Calculated properties

Q: What does r2SCAN give for tetragonal intermetallic TiVIr2 (P4/mmm, no. 123)?
A: The average Bader volume per Ti atom is 8.7 Å3, the average Bader volume per V atom is 9.5 Å3 and the average Bader volume per Ir atom is 19.6 Å3.

Q: What does r2SCAN+rVV10 give for orthorhombic thallium calcium bromide Tl2CaBr4 (Pbam, no. 55)?
A: The effective mass of holes in the a direction is 0.59 m_0, the hole effective mass along the c axis is 0.61 m_0 and the effective mass of holes in the b direction is 3.3 m_0.

Q: What does r2SCAN give for tetragonal intermetallic LaScSn (I4/mmm, no. 139)?
A: The average interband contribution to Im(ε) in the 800–2500 nm range is 18.

Task: estimate the HSE06 result for CuMn5(PO4)6 (P1).
Answer: computed E_g 0.8 eV